zinc-blende AlP in F-43m, F on P's site / hybrid DFT (HSE06) / nearest-neighbour F–Al distance, charge state 0: 1.86 Å / fluorine displacement from the lattice site in the 0 charge state: 1.22 Å